DFT results

crystal, space group, case, method, result
TiRe4OsN2, #187, -, DFT-PBEsol, energy of formation -0.53 eV/atom
Au3ScO6, P-3m1, -, r2SCAN+rVV10, volume 13.4 Å³/atom
B-doped Si wafer (2×10¹⁷ at./cm³) with a 35 nm P-doped surface layer (2.6×10²⁰ at./cm³) after thermal processing at 1250 °C for 0.0036 sec, -, -, our DFT code (PBEsol), sheet resistance 159 Ω/sq; active dopant at the surface 25.2 10¹⁹ cm⁻³
SrAgAs, #194, (10-12) surface plane, r2SCAN+rVV10, ionization energy 3.41 eV
LaZnGa, #194, -, DFT-PBEsol, net moment 0.00 μB/atom
Zn-doped GaSb (10^20.53 cm⁻³) grown at 700 °C with an anion share of 0.8, -, -, VASP (PBEsol with hybrid band edges), log10 of the holes per cm³ 20.51; acceptor level 0.0107 eV
La3CuGeS7, P63, -, DFT (r2SCAN), bulk modulus 64 GPa
Zr12P13Se11, #25, (112) surface plane, r2SCAN+rVV10, surface energy 1.21 J/m2